At the r²SCAN level, an In atom (bonded to 6 O at 2.12 to 2.32 Å) in amorphous In-Ga-Zn oxide (In:Ga:Zn = 3:1:1) (defect-free, quenched sample 2) (remark: such values missed their lab check, which had only other elements; a learned potential made the glass) shows an indium-115 quadrupolar coupling C_Q of -199 MHz and a η (EFG) of 0.72.
According to r²SCAN, an In atom (bonded to 6 O at 2.06 to 2.40 Å) in reduced-density amorphous InGaZnO4 (ρ = 5.24 g cm⁻³) (defect-free, quenched sample 3) (remark: such values missed their lab check, which had only other elements; a learned potential made the glass) has an indium-115 quadrupolar coupling C_Q of -129 MHz and a η (EFG) of 0.47.
According to r²SCAN with semicore states, an In atom (bonded to 6 O at 2.09 to 2.30 Å) in a-InGaZnO (In:Ga:Zn = 2:2:1) (defect-free, quenched sample 3) (remark: such values missed their lab check, which had only other elements; a learned potential made the glass) has an indium-115 quadrupolar coupling C_Q of -151 MHz.
According to LAK on r²SCAN geometries, an In atom (neighbours O at 2.08, 2.12, 2.18, 2.30, 2.31 and 2.36 Å; nearest metal Ga at 3.01 Å; 2.6 Å from the defect) at interstitial H (charge +1; as a hydroxyl; nearest metals In at 2.6 Å, In at 2.8 Å, Ga at 2.8 Å, In at 2.9 Å and Ga at 3.1 Å) in a-InGaZnO (In:Ga:Zn = 2:1:1) (remark: such values missed their lab check, which had only other elements; a learned potential made the glass) has an indium-115 quadrupolar coupling C_Q of 163 MHz and a η (EFG) of 0.40.
According to HSE06 on r²SCAN geometries, an In atom (bonded to 5 O at 2.10 to 2.29 Å) in a-In-Ga-O (cation ratio In:Ga = 1:2) (defect-free, quenched sample 2) (remark: such values missed their lab check, which had only other elements; a learned potential made the glass) has an indium-115 quadrupolar coupling C_Q of 288 MHz.
According to LAK on r²SCAN geometries, an In atom (bonded to 6 O at 2.09 to 2.35 Å) in a-InGaZnO (In:Ga:Zn = 3:1:2) (defect-free, quenched sample 7) (remark: such values missed their lab check, which had only other elements; a learned potential made the glass) has an indium-115 quadrupolar coupling C_Q of -280 MHz.
At the r²SCAN with semicore states level, an In atom (bonded to 6 O at 2.13 to 2.60 Å) in a-In-Ga-O (cation ratio In:Ga = 3:1) (defect-free, quenched sample 2) (remark: such values missed their lab check, which had only other elements; a learned potential made the glass) shows an indium-115 quadrupolar coupling C_Q of 295 MHz.
At the LAK on r²SCAN geometries level, an In atom (bonded to 4 O at 2.04 to 2.17 Å) in a-InGaZnO (In:Ga:Zn = 10:1:1) (defect-free, quenched sample 2) (remark: such values missed their lab check, which had only other elements; a learned potential made the glass) shows an indium-115 quadrupolar coupling C_Q of 256 MHz.